[LAK on r²SCAN geometries] amorphous In-Zn-O with In:Zn = 5:1, In atom (bonded to 5 O; 3.56 Å from the defect) at interstitial H (charge -1; as a hydroxyl; nearest metals Zn at 2.5 Å, Zn at 2.6 Å, In at 2.7 Å, In at 2.7 Å and In at 2.8 Å) (remark: such values missed their lab check, which had only other elements; a learned potential made the glass; it may ionize in a larger cell; metals trap two of the electrons, and in HSE06 such forms are almost never as stable as charge +1): ¹¹⁵In NQCC (C_Q) = 133 MHz
[LAK on r²SCAN geometries] amorphous In-Zn-O with In:Zn = 2:1, In atom (bonded to 5 O; to 6 O without the defect; 2.59 Å from the defect) at an O vacancy holding two H (charge +2; as one H on metal and a hydroxyl; the missing O was bonded to 2 In and 2 Zn; nearest metals Zn at 2.2 Å, In at 2.2 Å, Zn at 2.3 Å, In at 2.6 Å and In at 2.9 Å) (remark: such values missed their lab check, which had only other elements; a learned potential made the glass; includes a lasting rearrangement of the glass; the sign means little, as η is near 1): ¹¹⁵In NQCC (C_Q) = -238 MHz